First-principles data

r²SCAN run on bixbyite In2O3, N_{O}-V_{O} pair, charge +1, atom: In with 4 O at 2.08 to 2.24 Å and 1 N at 2.10 Å, 2.1 Å from the defect finished: In Bader charge q (ground state) = 1.73 e, change in In Bader charge relative to the perfect crystal = -0.20 e
r²SCAN+rVV10 run on isolated indium atom on a free-standing hexagonal BN monolayer with a quadruple vacancy, formed by removing one B atom and the three atoms bonded to it, where it lands finished: QTAIM charge of In = 0.45 e, μ_In (Hirshfeld) = 0.26 μB, spin moment of the whole cell (N↑ − N↓) = 1 μB, nearest-neighbor In–B distance = 2.73 angstrom, nearest-neighbor In–N distance = 2.83 angstrom
r²SCAN run on zinc-blende InP, V_{P}, charge +1 (remark: the vacancy's electrons may be shared out unevenly) finished: q_Bader(In) averaged over 2 atoms 2.1 Å from the defect center = 0.55 e, In Bader charge (one atom, 2.8 Å from the defect center) = 0.73 e, In Bader charge (one atom, 2.9 Å from the defect center) = 0.74 e, q_Bader(P) averaged over 2 atoms 4.0 Å from the defect center = -0.80 e, q_Bader(P) averaged over 4 atoms 4.1 Å from the defect center = -0.81 e, q_Bader(P) averaged over 6 atoms 4.2 Å from the defect center = -0.81 e
r²SCAN run on added In atom in a-Si4O5N2, charge +1, mean over cells (remark: a learned potential made the glass) finished: Bader charge of In at the start of migration = 0.83 e, total magnetisation at the starting point of the migration path = 0 μB, nearest-neighbour distance of In in the initial state of migration = 2.51 angstrom, glass strain energy at the initial minimum of the migration path = 0.41 eV
r²SCAN run on CuAu-I ordered InGaAs2 (space group P-4m2), vacancy of As next to interstitial H, In and Ga in alternate (001) planes (the real alloy is mostly random), charge +2, atom: In with 1 H at 2.02 Å and 3 As at 2.61 to 2.66 Å, 2.0 Å from the defect finished: In Bader charge q (ground state) = 0.74 e, change in In Bader charge relative to the perfect crystal = 0.03 e
r²SCAN+rVV10 run on one In atom on free-standing monolayer 1H-MoTe2 with one Te vacancy in the upper face, where it lands from above finished: QTAIM charge of In = 0.29 e, μ_In (Hirshfeld) = 0.71 μB, spin moment of the whole cell (N↑ − N↓) = 3 μB, nearest-neighbor In–Mo distance = 2.94 angstrom
r²SCAN on r²SCAN+rVV10 geometries run on silicon (100) surface in the 2×1 reconstruction with one hydrogen atom bonded to each dimer atom, In atom (in CH3In; bonded to C, and to 2 Si of the surface) of reacted InMe3 (split into CH3In (on Si) and 2 × CH3 (on Si)), coverage 0.85 per nm² (remark: other products may be lower) finished: ground-state q_Bader(In) = 0.66 e, Bader charge of In with the core hole (hole charge included) = 0.72 e, adsorbate Bader electron gain in the core-hole state (overstates charge transfer) = 0.78
r²SCAN+rVV10 run on one In atom on free-standing graphene with a six-atom hole (one ring) whose 6 rim atoms each carry one H, where it lands finished: QTAIM charge of In = 0.51 e, μ_In (Hirshfeld) = 0.26 μB, spin moment of the whole cell (N↑ − N↓) = 1 μB, nearest-neighbor In–C distance = 2.71 angstrom